According to py-sc-fermi, on r2SCAN's energies with HSE06's band edges, MgZnSnO4 in Imma has a log10 of the free electrons per cm³ at 300 K of 16.0 and a Fermi level at 300 K, below the conduction-band bottom of 0.16 eV.